NbPd2Pt intermetallic [I4/mmm, No. 139] by DFT (r2SCAN) => heat of formation -0.5 eV per atom
platinum bismuth selenide (Pt2Bi3Se) [P-3m1, No. 164] by r2SCAN+rVV10 => heat of formation -0.3 eV per atom
barium calcium tin oxide (BaCa23Sn4O32) [Cmmm, No. 65] by r2SCANh => heat of formation -2.9 eV per atom
ordered Cd0.25Zn0.75Te [P-43m, No. 215] by r2SCAN+rVV10 => heat of formation -0.5 eV per atom
Na6MgTi3Si2O8(PO4)4 [P1] by DFT (r2SCAN) => heat of formation -2.8 eV per atom
Ta16W16Ni intermetallic [R-3m, No. 166], no spin by DFT (r2SCAN) => heat of formation 0.1 eV per atom
pilsenite (Bi4Te3) by vdW-DF-cx => heat of formation -0.2 eV per atom
PrHf2F11 [Ibam] by DFT (r2SCAN) => heat of formation -4.2 eV per atom
Rh2ZrGa intermetallic [I4/mmm, No. 139] by DFT (r2SCAN) => heat of formation -0.9 eV per atom
Sc5GeTe4 [I4/m, No. 87] by DFT (r2SCAN) => heat of formation -1.3 eV per atom
Nb8Rh23Al [P4/mmm] by DFT (r2SCAN) => heat of formation -0.6 eV per atom
spinel zinc gallium oxide [Fd-3m, No. 227] by r2SCANh => heat of formation -2.0 eV per atom